HSE06 on r2SCAN geometries gives a Ga atom (bonded to 4 O; 2.27 Å from the defect) at interstitial H (charge +1; as a hydroxyl; nearest metals Ga at 2.3 Å, Ga at 2.3 Å, Zn at 2.5 Å, In at 2.9 Å and In at 3.0 Å) in low-density amorphous InGaZnO4 (5.53 g/cm³) (remark: such values missed their lab check; a learned potential made the glass; includes a lasting rearrangement of the glass; the sign means little, as η is near 1) a gallium-71 quadrupolar coupling C_Q of 14.8 MHz.